Formula & Space group & System & Theory & Remark & Result \\
\hline
PbSi$_{2}$Ge$_{3}$ & C222$_{1}$, no. 20 & - & GGA-PBEsol & - & volume 24.1 Å³ per atom \\
CrRb$_{3}$H$_{6}$ (110) & Fm$\bar{3}$m, no. 225 & film thickness 6.2 Å & HSE & - & surface energy 0.27 J/m² \\
HfCu$_{3}$Cs$_{2}$F$_{12}$ & R$\bar{3}$m, no. 166 & neutral Cu interstitial, cell size N$_{atoms}$ = 36 & GGA-PBEsol & not the ground state & net spin moment of the cell 5 μB; largest spin moment on one atom 0.656 μB \\
Ru2Rh2Co & Immm & - & GGA-PBEsol & - & density of states within about 0.4 eV of the Fermi level 1.167 states/eV per atom; spin polarisation near the Fermi level -2.02 %; largest spin moment on one atom 0.931 μB \\
Au$_{2}$Ti$_{2}$C (11$\bar{2}$0) & R$\bar{3}$m, no. 166 & film thickness 10.6 Å & HSE & - & work function 3.81 eV \\
YLuO$_{4}$ & Cm, no. 8 & - & r²SCAN & - & calculated band gap 4.37 eV \\
TlLa$_{2}$NaS$_{4}$ & P2/m, no. 10 & - & HSE & - & volume 27.9 Å³ per atom \\
Sn$_{4}$CuRu & Fmmm, no. 69 & - & r²SCAN & - & lattice constant a 9.351 Å; lattice constant b 9.353 Å; lattice constant c 11.06 Å \\
Ti4Hf2Ir4Co2AlGa3 & Fmm2 & - & PET-OMat-S (machine-learned potential) & - & volume 15.3 Å³ per atom \\
In$_{2}$RhS$_{4}$ & Imma, no. 74 & substitutional P on the S site (next to 3 In and 1 Rh), substituted fraction x = 1/16 & HSE & - & density of states within about 0.4 eV of the Fermi level 0.207 states/eV per atom \\
ThSi2-type YSi2 & I41/amd & Ce substituting for Y, 1 in 10 & AM05 & - & density of states within about 0.4 eV of the Fermi level 0.623 states/eV per atom \\
InCuAg$_{4}$ & P4/mmm, no. 123 & substitutional Pd on the Ag site (13-fold site), substituted fraction x = 1/16 & HSE & - & density of states within about 0.4 eV of the Fermi level 0.263 states/eV per atom \\
SnPb$_{3}$SSe$_{3}$ & Amm2, no. 38 & neutral S on the Sn site, cell size N$_{atoms}$ = 32 & r²SCAN & - & mean outward shift of the defect site's first shell of neighbours 0.048 Å; largest shift of a host atom 0.364 Å \\
Ti2Rh4Ni2B & I4/mmm & (101) surface, 13.2 Å film & GGA-PBEsol & - & work function 5.30 eV \\
GaAl$_{2}$Cu$_{3}$Te$_{6}$ & P31m, no. 157 & - & r²SCAN & - & transverse speed of sound in a polycrystal 2.001 km/s; elastic Debye temperature 220.6 K \\
Zn$_{2}$CdSe$_{3}$ & P2$_{1}$/m, no. 11 & two-dimensional (2D) nanosheet, 1 layer thick & PET-OMAD-S+D3(BJ) (machine-learned potential) & - & cleavage energy 0.62 J/m² \\
Ni$_{2}$Zr$_{2}$P$_{3}$ & P$\bar{1}$, no. 2 & - & rVV10 & - & density of states within about 0.4 eV of the Fermi level 0.459 states/eV per atom \\
MoCaSiO$_{5}$ & C2/c, no. 15 & neutral Ca-site vacancy, cell size N$_{atoms}$ = 32 & HSE03 & - & calculated widest gap near the Fermi level 1.834 eV; calculated gap between filled and empty levels 0.363 eV; largest spin moment on one atom 0.966 μB \\
SrAl2H2 & - & (11-20) film, about 14 Å thick, with O for the outermost H & GGA-PBEsol & - & density of states within about 0.2 eV of the Fermi level 0.124 states/eV per atom \\
YLaPS & R3m, no. 160 & neutral Y-site vacancy, vs. pure elements, 52 atoms/cell & rev-vdW-DF2 & doubtful: it includes the strain energy of another functional's geometry & defect formation energy 3.99 eV \\
GeTe & R-3m & sheet, 4 layers & r²SCAN+rVV10 & - & cleavage energy 0.29 J/m² \\
Bi$_{2}$ScSbTe$_{6}$ & Pm, no. 6 & substitutional Se on the Te site (site 1 of 6), substituted fraction x = 1/24 & DD-RSH-CAM & - & calculated widest gap near the Fermi level 0.921 eV; calculated gap between filled and empty levels 0.921 eV \\
ordered Hf$_{1.5}$Ti$_{0.5}$Pd & P4mm, no. 99 & - & PBEsol+DMFT & - & calculated band gap 0.00 eV \\
GeAs2Te4 & R-3m & Au substituting for Ge, 1 in 4 & DFT-LDA & doubtful: it includes the strain energy of another functional's geometry & substitution energy 0.17 eV \\
B1 hafnium nitride & - & substitutional As on the N site, substituted fraction x = 1/27 & r²SCAN+SOC & - & density of states within about 0.4 eV of the Fermi level 0.288 states/eV per atom \\
terbium niobate & C2/c, no. 15 & - & HSE & - & net moment 1.00 μB per atom \\
Al$_{2}$Fe$_{3}$Si & P6$_{3}$/mmc, no. 194 & - & DFT-LDA & - & net moment 0.68 μB per atom \\
Co$_{3}$Ru$_{3}$Ta$_{2}$ & Pmm2, no. 25 & substitutional Fe on the Co site (site 1 of 2), substituted fraction x = 1/12 & GGA-PBEsol & - & density of states within about 0.4 eV of the Fermi level 1.125 states/eV per atom; spin polarisation near the Fermi level -3.90 %; net spin moment of the cell 2.214 μB; largest spin moment on one atom 1.593 μB \\
Zr4RhGe & I422 & - & GGA-PBEsol & - & density of states within about 0.4 eV of the Fermi level 0.979 states/eV per atom \\
AuYSi & P$\bar{6}$m2, no. 187 & neutral Si-site vacancy, vs. pure elements, 36 atoms/cell & MS1 & doubtful: it includes the strain energy of another functional's geometry & defect formation energy 1.78 eV \\
ζ′-GaAg$_{2}$ & - & - & r²SCAN+rVV10 & - & volume 16.5 Å³ per atom \\
SrN & C2/m & (001) surface, 6.6 Å film & HISS & doubtful & electron affinity 1.36 eV \\